Simulation summary

orthorhombic RbI2Br in Pnma by DD-r2SCANH with spin-orbit coupling -> calculated VBM–CBM gap 3.3 eV
1T-Lu2CCl2 by r2SCAN+rVV10 -> heat of formation -1.9 eV atom⁻¹